Computed values

CoNiFeCu (space group Pmn21), 2 + 2 superlattice; DFT (PBEsol); average distance from Fe to its 12 nearest neighbors: 2.482 angstrom